Computed values

At the TM level, a Cd-on-As substitution (Cd<sub>As</sub>) in tetragonal Cu<sub>3</sub>AsS<sub>4</sub> (sublattice concentration 1/4) shows a N(E) within ~0.4 eV of E<sub>F</sub> of 0.449 states/eV per atom.
At the r2SCAN meta-GGA level, a La-on-U substitution (La<sub>U</sub>) in UCu<sub>2</sub>Si<sub>2</sub> (uranium copper silicide) [I4/mmm, no. 139] (sublattice concentration 1/5) shows a N(E) within ~0.4 eV of E<sub>F</sub> of 0.528 states/eV per atom, a spin polarization P close to the Fermi level of 59.83 %, a net spin magnetization integrated over the cell of 10.32 μ_B and a maximum site-projected spin moment of 2.376 μ_B.
At the BEEF-vdW level, Nb<sub>4</sub>Rh<sub>4</sub>As<sub>3</sub>P [Pm, no. 6] shows a N(E) within ~0.4 eV of E<sub>F</sub> of 0.693 states/eV per atom and an enthalpy of mixing ΔH<sub>mix</sub> from the Pnma end members NbRhP and NbRhAs of 1.815 meV atom⁻¹.
At the DFT (PBEsol) level, a S-on-N substitution (S<sub>N</sub>) in InAl<sub>2</sub>NAs<sub>2</sub> [Cm, no. 8] (sublattice concentration 1/6) shows a N(E) within ~0.4 eV of E<sub>F</sub> of 0.101 states/eV per atom.
According to r2SCAN meta-GGA, MgAgZn [P-6m2] has a N(E) within ~0.4 eV of E<sub>F</sub> of 0.254 states/eV per atom.
At the r2SCAN meta-GGA level, a Ta-on-Ti substitution (Ta<sub>Ti</sub>) in intermetallic Mg<sub>2</sub>TiGa [P4/mmm, no. 123] (sublattice concentration 1/8) shows a N(E) within ~0.4 eV of E<sub>F</sub> of 0.502 states/eV per atom.
According to BEEF-vdW, intermetallic Rh<sub>2</sub>ZnIn<sub>5</sub> [P4<sub>2</sub>/m, no. 84] has a N(E) within ~0.4 eV of E<sub>F</sub> of 0.336 states/eV per atom.
According to HSE06 hybrid DFT, Sc substituting for Ca in BaCaLa2Rh [P2/m] (1 in 6) has a N(E) within ~0.4 eV of E<sub>F</sub> of 0.788 states/eV per atom.
At the HSE06 hybrid DFT level, D019 Fe<sub>3</sub>Ga [P6<sub>3</sub>/mmc, no. 194] shows a N(E) within ~0.4 eV of E<sub>F</sub> of 0.370 states/eV per atom, a spin polarization P close to the Fermi level of -36.89 % and a maximum site-projected spin moment of 2.990 μ_B. In the lab, Fe3Ga (Fm-3m) shows an ordered moment of 2.18 μB (for Fe, 298 K, site D).
At the BEEF-vdW level, Ge<sub>3</sub>Si<sub>11</sub>C<sub>2</sub> [P1, no. 1] shows a N(E) within ~0.4 eV of E<sub>F</sub> of 0.097 states/eV per atom.
According to r2SCAN+rVV10, a Sn-on-Ru substitution (Sn<sub>Ru</sub>) in Ru<sub>4</sub>Cu<sub>3</sub>O<sub>12</sub> (ruthenium copper oxide) [Im-3, no. 204] (25% Sn substitution) has a N(E) within ~0.4 eV of E<sub>F</sub> of 0.561 states/eV per atom.
At the r2SCAN meta-GGA level, a neutral As vacancy defect (Vac<sub>As</sub>) (next to 3 Ni) in Ba<sub>2</sub>NiAuAs<sub>2</sub> (barium nickel gold arsenide) [P-6m2, no. 187] (supercell of 24 atoms) shows a N(E) within ~0.4 eV of E<sub>F</sub> of 0.416 states/eV per atom, a spin polarization P close to the Fermi level of -22.45 %, a net spin magnetization integrated over the cell of 0.661 μ_B and a maximum site-projected spin moment of 0.270 μ_B.
At the AM05 level, a neutral Hf vacancy defect (Vac<sub>Hf</sub>) (site 3 of 3) in Hf<sub>6</sub>C<sub>5</sub> (hafnium carbide) [R-3m, no. 166] (supercell of 33 atoms) shows a N(E) within ~0.4 eV of E<sub>F</sub> of 0.331 states/eV per atom.
According to v2-sregTM, CrCo4Ga3 [P4/mmm] has a N(E) within ~0.4 eV of E<sub>F</sub> of 0.549 states/eV per atom and a maximum site-projected spin moment of 1.575 μ_B.
At the r2SCAN+rVV10 level, AuGa<sub>2</sub>Se<sub>4</sub> (gold gallium selenide) [P-42m, no. 111] shows a N(E) within ~0.4 eV of E<sub>F</sub> of 0.430 states/eV per atom.
At the SCAN+rVV10 level, TiNb<sub>4</sub>WC<sub>4</sub> (titanium niobium tungsten carbide) [P-1, no. 2] shows a N(E) within ~0.4 eV of E<sub>F</sub> of 0.387 states/eV per atom.